Q: What does r2SCAN+rVV10 give for TlPu3Br8 (R-3m)?
A: The E_form is -1.7 eV/atom.

Q: What does r2SCAN give for SrNi3Sn2 (P6_3/mmc)?
A: The electric field gradient V_zz at Sr is -2.39 ×10²¹ V/m², the asymmetry parameter of the electric field gradient at Sr is 0.00, the Sr quadrupolar coupling constant C_Q (absolute value) is 17.6 MHz, the highest NQR transition frequency for Sr is 2.94 MHz, the electric field gradient V_zz at Sn is 2.01 ×10²¹ V/m² and the asymmetry parameter of the electric field gradient at Sn is 0.00.

Q: What does r2SCAN give for Ti3InAl2 (P4/mmm)?
A: The real part of the dielectric function at 633 nm is 1.3 and the imaginary part of the dielectric constant at a wavelength of 633 nm is 17.

Q: What does r2SCAN give for LaIr2SnSb (P4/nmm)?
A: The total DOS at the Fermi energy calculated with SOC is 0.39 per eV per atom.